Computed values

Q: What does PBEsol ΔSCF on r2SCAN+rVV10 geometries give for a surface In atom (bonded to 4 O; 4.3 Å below the adsorbate-free surface's top heavy atom) beside the adsorbed product of the step O-H* + O-AlMe(OiPr)* → (O)2Al(OiPr)* + CH4 (earlier: AlMe2(OiPr) monomer binds at O-H and loses Me as CH4) on non-crystalline InGaZnO4 carrying 6.9 OH per nm² of surface (at a coverage of 0.86/nm²) (remark: its lab check passed, but had no case like this; one small patch, and a learned potential made the glass; the surface is metastable, as it has a lower form; the product may have lower forms)?
A: The In 3d5/2 BE shift from the substrate signal is -0.06 eV.

Task: estimate the PBEsol ΔSCF on r2SCAN+rVV10 geometries result for an In atom (in C2H6In; bonded to 2 C, and to 2 O of the surface) of the adsorbed product of the step O-H* + InMe3 → O-InMe2* + CH4 on hydroxylated m-HfO2(-111) termination (per nm²: 2.3 terminal OH, 2.3 μ-OH, 2.3 H2O) (at a coverage of 0.76/nm²) (remark: not checked against measurements; the product may have lower forms).
Answer: In 3d5/2 chemical shift with respect to In bonded to 3 C in trimethylindium (TMI) vapor -1.12 eV

Task: estimate the HSE06 ΔSCF on r2SCAN+rVV10 geometries result for a surface In atom (bonded to 5 O, and to N of the adsorbate; 1.2 Å below the adsorbate-free surface's top heavy atom) beside intact adsorbed SiMe3(NMe2) on clean bixbyite In2O3(111) surface (at a coverage of 0.56/nm²) (remark: its lab check passed, but had no case like this).
Answer: In 3d5/2 BE shift from the substrate signal 0.14 eV

Q: What does HSE06 ΔSCF on r2SCAN+rVV10 geometries give for a surface In atom (bonded to 3 P, and to I of the adsorbate; 0.2 Å below the adsorbate-free surface's top heavy atom; one of 2 alike) beside reacted SiH2I2 (split into H2ISi (on In and P) and I (on In)) on pristine InP(110) (at a coverage of 0.68/nm²) (remark: its lab check passed, but had no case like this; other products may be lower)?
A: The In 3d5/2 BE shift from the substrate signal is 0.13 eV.

Task: estimate the r2SCAN ΔSCF on r2SCAN+rVV10 geometries result for a surface In atom (bonded to 3 As, and to 2 F of the adsorbate; 2.4 Å below the adsorbate-free surface's top heavy atom) beside reacted ClF3 (split into Cl (on As and In), F (on Ga), F (on In) and F (on Ga and In)) on pristine In0.5Ga0.5As(110) (at a coverage of 0.69/nm²) (remark: its lab check passed, but had no case like this; the alloy is an ordered stand-in; other products may be lower).
Answer: In 3d5/2 BE shift from the substrate signal 0.23 eV, In 3d5/2 BE shift from the substrate line (initial-state part only) -0.14 eV and In 3d5/2 final-state shift vs. the substrate line 0.37 eV

Q: What does HSE06 ΔSCF on r2SCAN+rVV10 geometries give for an In atom (bonded to 3 C, and to O of the surface) of intact adsorbed InMe3 on AlN(10-10), with one OH on each top Al and one H on each top N (coverage 1.08 per nm²) (remark: not checked against measurements; the surface is metastable, as it has a lower form)?
A: The In 3d5/2 chemical shift with respect to In bonded to 3 C in trimethylindium (TMI) vapor is -1.91 eV.

Q: What does HSE06 ΔSCF on r2SCAN+rVV10 geometries give for an In atom (in CH5InN; bonded to N and C, and to 2 O of the surface) of the adsorbed product of the step O-InMe2* + NH3 → O-InMe(NH2)* + CH4 (earlier: InMe3 binds at O-H and loses Me as CH4) on α-cristobalite SiO2(101) with 4.9 Q³ silanols/nm² (at a coverage of 0.61/nm²) (remark: not checked against measurements; the product may have lower forms)?
A: The In 3d5/2 chemical shift with respect to In bonded to 3 C in trimethylindium (TMI) vapor is 0.70 eV.

Task: estimate the HSE06 ΔSCF on r2SCAN+rVV10 geometries result for an In atom (in C2H6In; bonded to 2 C, and to O of the surface) of reacted InMe3 (split into C2H7InO (with OH from the slab, with no bond to the surface) and CH3 (on Si)) on OH–Si(111) with 100% coverage of the atop sites (at a coverage of 0.87/nm²) (remark: not checked against measurements; an idealized termination; other products may be lower; less sure, as electrons probably drifted into a level that the hole pulls down).
Answer: In 3d5/2 chemical shift with respect to In bonded to 3 C in trimethylindium (TMI) vapor -0.23 eV

Q: What does r2SCAN ΔSCF on r2SCAN+rVV10 geometries give for an In atom (in Cl3In; bonded to 3 Cl, and to Ge of the surface) of reacted InCl3 (inserted into a surface Ge-Si bond) on Si0.5Ge0.5(100)-2×1 with 1 ML of H (one on every dimer atom) (at a coverage of 0.82/nm²) (remark: not checked against measurements; one random arrangement of the alloy; other products may be lower)?
A: The In 3d5/2 core-level shift with respect to In bound to 3 Cl atoms in gaseous InCl3 is -3.70 eV, the In 3d5/2 initial-state shift vs. In bound to 3 Cl in InCl3(g) is -1.58 eV and the final-state component ΔE_final of the In 3d5/2 shift from In bonded to 3 Cl in InCl3 gas is -2.12 eV.

Q: What does PBEsol ΔSCF on r2SCAN+rVV10 geometries give for a surface In atom (bonded to 3 As, and to N of the adsorbate; 0.3 Å below the adsorbate-free surface's top heavy atom; one of 2 alike) beside the adsorbed product of the step N2H4 → NHNH2* + H* (N2H4 dissociates at a bond to H) on bare InAs(110) (coverage 0.64 per nm²) (remark: its lab check passed, but had no case like this; the product may have lower forms)?
A: The In 3d5/2 BE shift from the substrate signal is -0.04 eV.

Q: What does PBEsol ΔSCF on r2SCAN+rVV10 geometries give for an In atom (in C2H6In; bonded to 2 C, and to N and Ti of the surface) of the adsorbed product of the step InMe3 → InMe2* + Me* on pristine TiN(100) (at a coverage of 0.86/nm²) (remark: not checked against measurements; the product may have lower forms)?
A: The work-function-corrected In 3d5/2 core-level shift relative to In bonded to 3 C in gaseous InMe3 (adsorbate-free surface Φ added) is -3.93 eV.